Within r²SCAN, intermetallic ScRhAl [No. 62] is found to have a magnetic moment of 0.0 μB per atom.